Simulation summary

According to r2SCAN+D4, the (100) surface of CdZn2SeTe2 [I-4m2] (6.4 Å film) has a CBM depth below vacuum of 3.69 eV.
According to hybrid DFT (HSE06), a two-dimensional crystal of 1T-CoSe2 (2L) has a density of electronic states g(E) within roughly 0.2 eV on either side of the Fermi level of 0.340 states/eV per atom.